Computed values

N₂H₄* → 2 NH₂* on Cl-precovered Rh(111) (6.0 Cl/nm²), surface cell area 1.01 nm² by rev-vdW-DF2 (remark: the barrier may be too low, as DFT didn't follow the whole path) => r‡(N–N), breaking bond 2.72 angstrom, magnitude of the imaginary vibrational wavenumber at the saddle point, slab kept rigid 248 cm-1, q_Bader(ads) at the TS -0.26 e, zero-point vibrational energy correction to the forward reaction barrier -0.21 eV
surface dissociation step N₂(ad) → 2 N(ad) on molybdenum(110) by rev-vdW-DF2 => r‡(N–N), breaking bond 1.82 angstrom, magnitude of the imaginary vibrational wavenumber at the saddle point, slab kept rigid 495 cm-1, q_Bader(ads) at the TS -1.79 e, zero-point vibrational energy correction to the forward reaction barrier -0.05 eV
N₂* → 2 N* on F-precovered Ru(0001) (11.8 F/nm²), surface cell area 1.02 nm² by rev-vdW-DF2 => r‡(N–N), breaking bond 1.70 angstrom, magnitude of the imaginary vibrational wavenumber at the saddle point, slab kept rigid 567 cm-1, q_Bader(ads) at the TS -1.10 e, zero-point vibrational energy correction to the forward reaction barrier -0.07 eV
reaction N2H4* → 2 NH2* on Ir(111) precovered with 1.2 (MeCp) per nm², surface cell area 1.61 nm² by rev-vdW-DF2 => r‡(N–N), breaking bond 1.87 angstrom, magnitude of the imaginary vibrational wavenumber at the saddle point, slab kept rigid 338 cm-1, q_Bader(ads) at the TS 0.01 e, zero-point vibrational energy correction to the forward reaction barrier -0.09 eV
surface reaction CH₃N(CH)NH₂_ads → CH₃NCH_ads + NH₂_ads over Co(0001) by rev-vdW-DF2 => r‡(N–N), breaking bond 1.87 angstrom, magnitude of the imaginary vibrational wavenumber at the saddle point, slab kept rigid 450 cm-1, q_Bader(ads) at the TS -0.54 e, zero-point vibrational energy correction to the forward reaction barrier -0.09 eV
the reaction N2* → 2 N* on Si-terminated hexagonal MoSi2(10-11) by rev-vdW-DF2 => r‡(N–N), breaking bond 2.01 angstrom, magnitude of the imaginary vibrational wavenumber at the saddle point, slab kept rigid 287 cm-1, q_Bader(ads) at the TS -3.35 e, zero-point vibrational energy correction to the forward reaction barrier -0.04 eV
CH₃N(CH₃)NH* fragmentation step giving N(CH₃)₂* + NH* on a TiN(100) slab with an N/Ti mixed termination by rev-vdW-DF2 => r‡(N–N), breaking bond 1.99 angstrom, magnitude of the imaginary vibrational wavenumber at the saddle point, slab kept rigid 528 cm-1, q_Bader(ads) at the TS -0.83 e, zero-point vibrational energy correction to the forward reaction barrier -0.11 eV
the reaction NHNH* → 2 NH* on N-terminated ε-TaN(10-11) by rev-vdW-DF2 => r‡(N–N), breaking bond 2.00 angstrom, magnitude of the imaginary vibrational wavenumber at the saddle point, slab kept rigid 441 cm-1, q_Bader(ads) at the TS -1.41 e, zero-point vibrational energy correction to the forward reaction barrier -0.12 eV